revPBE predicts that orthorhombic Ni$_6$Pd (Immm) (+1.6% biaxial strain in the (010) plane) has a D(E) averaged from about 0.2 eV below to about 0.2 eV above E$_F$ of 1.607 states/eV per atom, a spin polarization near the Fermi level of -80.96 % and a largest on-site spin moment of 0.692 Bohr magnetons.

DFT-LDA predicts that rhombohedral Sn$_2$SeTe (R$\bar{3}$m) has a ΔE$_f$ of -0.3 eV atom⁻¹.

DFT-LDA predicts that MgCd4Zn3O8 (Pm) (+1.2% uniaxial strain along [001]) has an electron band mass of 0.09 m0.

EAM (force field) predicts that monoclinic NiCo$_2$Fe (P2/m) has a volume per atom of 11 Å³ per atom.

DFT (PBE) gives hcp Cu (P63/mmc) (remark: without LO-TO splitting) an ω$_{max}$(Γ) of 260 cm^-1.

r2SCAN meta-GGA predicts that Zr4TiO10 (Immm) has a lattice parameter along the a axis of 3.573 Å, a b of 5.035 Å, a c-axis length of 17.74 Å, a mass density of 5.961 g/cc and an average nearest-neighbor distance ⟨d$_{NN}$⟩ of 2.151 Å.

r2SCAN meta-GGA gives orthorhombic FeTeSe (Pmn2$_1$) a θ$_D$ from the mean sound velocity of 413.6 K.

DFT (PBEsol) predicts that cubic manganese disulfide (Fd$\bar{3}$m) (remark: doubtful) has an energy relative to the Pnnm phase of 112.4 meV atom⁻¹.